Computed values

Q: What does DFT-r2SCAN give for an O vacancy near the interface of amorphous HfO2 on amorphous Al2O3 (5.0 Å into the amorphous Al2O3 from interface 1, at a site bonded to 3 Al) (remark: one site in one model; a metastable level in HSE06; includes a wider rearrangement of the stack; a lower state of another sort isn't counted; not converged with the cell's size; an unsure charge correction; a lower structure may be missing; the same calculation in HSE06 missed its lab check)?
A: The transition level above valence band of amorphous HfO2 (+2/+1) is 3.01 eV.

Task: estimate the DFT-HSE06 result for a V_O + H + F complex near the a-HfO2/a-SiO2 interface (in the amorphous HfO2, 0.3 Å away from interface 1) (remark: one site in one model; a metastable level; the glass itself may hold the carrier; this method missed its lab check).
Answer: transition level above valence band of amorphous HfO2 (+2/+1) 4.66 eV and transition level above valence band of amorphous HfO2 (0/-1) 5.38 eV